{"compound": "Rh2YbGe2", "space_group": "P4/nmm, tetragonal", "method": "GGA-PBEsol", "shear modulus [GPa]": 34, "Young's modulus [GPa]": 95}
{"compound": "La3Ta3N8", "space_group": "P21/c", "method": "r²SCAN", "atomic volume [Å³/atom]": 14}
{"compound": "Ba16Al7TiGeSb7S40", "space_group": "Cm", "method": "HSEsol", "calculated E_g^SOC [eV]": 2.00, "mass density [g/cm^3]": 4.07, "energy above the lowest-energy combination of other phases [meV/atom]": 17}
{"compound": "PdLi", "space_group": "Pnma, orthorhombic", "method": "r²SCAN", "mass density [g/cm^3]": 6.85, "energy above the lowest-energy combination of other phases [meV/atom]": 81, "cohesive energy E_c [eV per atom]": 3.17, "density of states at the Fermi energy [per eV per atom]": 0.31}
{"compound": "Pt3Ge", "space_group": "R-3, rhombohedral", "method": "r²SCAN", "E_f [eV per atom]": -0.2}
{"compound": "MnNb15C16", "space_group": "Im-3m, cubic", "method": "r²SCAN", "remark": "the magnetic order is undecided", "magnetic moment per atom [μ_B/atom]": 0.0}
{"compound": "SnMg7ScCa", "space_group": "P4/nmm, tetragonal", "method": "r²SCAN", "mass density [g/cm^3]": 2.53, "energy above the lowest-energy combination of other phases [meV/atom]": 105, "cohesive energy E_c [eV per atom]": 2.25, "density of states at the Fermi energy [per eV per atom]": 0.49}
{"compound": "Ta2SrBaO7", "space_group": "Immm, orthorhombic", "method": "the study of doping limits (r2SCAN, against HSE06's band edges)", "VBM-referenced Fermi energy at the hole-doping limit [eV]": 1.18, "n-type Fermi-level pinning position below the conduction band edge [eV]": -1.07}